{"compound": "W(110) with 8.0 F per nm² on its terrace", "system": "etch step *WOF2 + *F → WOF3(g) (the W is an adatom, and takes F from the terrace), 1.13 nm² cell", "method": "r2SCAN+rVV10", "remark": "the saddle may be that of another motion", "tungsten-fluorine distance in the transition-state geometry, for the bond that forms [Å]": 3.17, "r‡(W-F), shorter of two cleaved bonds [Å]": 1.98, "W-F interatomic distance at the saddle point, longer of two bonds the reaction breaks [Å]": 2.75, "lower bound on ν‡, the imaginary frequency at the saddle point [cm⁻¹]": 152}